Simulation summary

## Cu2AsO4 in Pnma, no. 62
r2SCAN+U results
remark: the magnetic order is undecided
net magnetic moment: 0.0 μB/atom

## RuIn6Si2O8 in Fm-3m, no. 225
r2SCANh results
net magnetic moment: 0.0 μB/atom

## BiSc4O5 (bismuth scandium oxide) in I-4m2, no. 119
r²SCAN results
net magnetic moment: 0.0 μB/atom

## LiAg4 in I4/m
r²SCAN results
net magnetic moment: 0.0 μB/atom

## Pt2SnO6 in P-31m
r²SCAN results
net magnetic moment: 0.0 μB/atom

## GaIrSe3 (gallium iridium selenide) in R3m, no. 160
r2SCAN+rVV10 results
net magnetic moment: 0.0 μB/atom

## InAs7Se12 in Pmc2_1, no. 26
r2SCAN+rVV10 results
net magnetic moment: 0.0 μB/atom

## NaCuS2 (sodium copper sulfide) in Cmcm, no. 63
r²SCAN results
net magnetic moment: 0.0 μB/atom